Simulation summary

amorphous SiO2 with 4.1 OH/nm², reaction O-H* + HfCp(OMe)3 → O-Hf(C5H5)(OMe)2* + MeOH (HfCp(OMe)3 = (cyclopentadienyl)trimethoxohafnium), 1.45 nm² slab cell, gas phase at 10 Pa
functional: transition-state theory on ωB97M-V//r2SCAN+rVV10
remark: not checked against measurements; one patch of a glass that a learned potential made; the slab has a lower form
Arrhenius activation energy of desorption of the gaseous product (250 °C): 0.54 eV
log10 of the rate constant of desorption of the gaseous product in s⁻¹ (250 °C): 11.8